DFT results

r2SCAN ΔSCF on r2SCAN+rVV10 geometries run on hydroxylated wurtzite ZnO(0001), with 5.6 bridging OH per nm², surface Zn atom (bonded to 3 O, and to O of the adsorbate; 1.4 Å below the adsorbate-free surface's top heavy atom) beside the adsorbed product of the step O-InEt2* + H2O → O-InEt(OH)* + C2H6 (earlier: InEt3 binds at O-H and loses Et as C2H6), coverage 0.92 per nm² (remark: its lab check passed, but had no case like this; the slab has an unscreened polarization field; the slab's own field lowers the top's lines by roughly 0.2 eV against the substrate's; its calibration, in a metal, may not carry over; the product may have lower forms) finished: Zn 2p3/2 binding energy (referenced to the vacuum level of the adsorbate-free surface, calibrated to one measured line) = 1023.99 eV
rev-vdW-DF2 run on Hhfac adsorbed on Ir(100), Hhfac: hexafluoroacetylacetone (enol) finished: ΔE_ZPE,ads = -0.03 eV, net adsorbate charge (Bader partitioning of the electron density) = -0.76 e, ΔΦ_ads at an area of 1.86 nm² per adsorbate = 0.04 eV, maximum harmonic vibrational wavenumber of the adsorbate = 3088 1/cm
PBE0-D3(BJ)/SMD//B3LYP-D4 run on the aqueous cleavage of the Si-O bond of Si(CH3)(OH)2-OSiH3 (a cluster model of a low-k organosilicate) by OH⁻, no further explicit waters, etchant at 1 mol/L, associative path (remark: this method missed its lab check; the change with temperature is unreliable; with so few waters the barrier may be far off) finished: log10 of the reaction rate per bond in 1/s from the Eyring equation at 80 °C with 1 M etchant = 3.5
r2SCAN+rVV10 run on ferroelectric Pca2_1 Hf0.5Zr0.5O2(001) film sandwiched between Ti-terminated TiN(111) electrodes under short-circuit conditions, 8 cation planes thick, ordered alloy, rock-salt TiN strained to fit the film, single domain, polarization counted from cubic fluorite, with Ga in place of all the outermost cations and 1/2 O removed for each outermost cation at its top interface, polarized toward the top interface, planes counted from the interface that the polarization points away from (remark: not checked against measurements; an interface reacted) finished: out-of-plane component of the cation–anion relative polar displacement for cation layer 2 = 0.30 angstrom, out-of-plane component of the cation–anion relative polar displacement for cation layer 3 = 0.31 angstrom, out-of-plane component of the cation–anion relative polar displacement for cation layer 4 = 0.31 angstrom, out-of-plane component of the cation–anion relative polar displacement for cation layer 5 = 0.31 angstrom, out-of-plane component of the cation–anion relative polar displacement for cation layer 6 = 0.31 angstrom, out-of-plane component of the cation–anion relative polar displacement for cation layer 7 = 0.32 angstrom
DFT-LDA run on polar orthorhombic ZrO2 (space group Pca2_1) with 12.5% of the cations replaced by Sc and 6.25% by Mo, stress-free, one Zr26Sc4Mo2O64 SQS, monodomain, 1 = long axis, 3 = polarization direction with fluorite as the nonpolar reference (remark: not checked against measurements) finished: effective piezoelectric coefficient d33,f of a clamped film along c = -5.61 pm/V
r²SCAN run on amorphous gallium zinc oxide with an atomic Ga:Zn ratio of 1:2, Zn atom (with a share of the trapped electrons; neighbours O at 1.94, 2.02 and 2.20 Å; nearest metal Ga at 2.60 Å; 1.49 Å from the defect) at an O vacancy (charge 0; the missing O was bonded to 1 Ga and 3 Zn; nearest metals Zn at 1.5 Å, Ga at 1.7 Å, Zn at 2.2 Å, Zn at 2.2 Å and Zn at 3.3 Å) (remark: such values missed their lab check; a learned potential made the glass) finished: C_Q(⁶⁷Zn) = 21.8 MHz, quadrupolar asymmetry parameter ηQ = 0.65
r2SCAN on HSE06 geometries run on alpha-quartz germanium(IV) oxide, point defect Ti_Ge, charge +1, spin 1/2, about C1 symmetry, nucleus: O with 1 Ge at 1.76 Å and 1 Ti at 1.76 Å, 2.88 Å from the atom with the most spin (remark: a lower, rearranged state exists; in a test radical the isotropic part was over 25% off the all-electron value) finished: ¹⁷O Fermi contact term = -5.68 MHz, A_dip(¹⁷O) (A∥ = A_iso + 2A_dip) = -7.32 MHz
ωB97M-V/SMD//B3LYP-D4 run on oxidation by H2O2(aq) combined with F⁻ of the germanium-silicon bond in the GeH3-SiH3 cluster used to model SiGe, multi-step oxidation pathway, 3 extra explicit waters, 1 mol L⁻¹ pre-associated etchant (remark: this method missed its lab check) finished: electronic complexation energy (reactant complex minus separated reactants) = -19.1 kJ/mol, ΔE‡_el (separated reactants → TS1, Si-F bond formation) = 0.1 kJ/mol, electronic energy of the first intermediate relative to the separated reactants (with the bond whole) = -6.6 kJ/mol, electronic energy of the second intermediate relative to the separated reactants (with the bond broken and nothing in its place) = 6.5 kJ/mol, electronic energy of the third intermediate relative to the separated reactants (with the bond broken and nothing in its place) = 4.9 kJ/mol, electronic energy of the fourth transition state relative to the separated reactants (Ge-O forms and O-O breaks) = 59.2 kJ/mol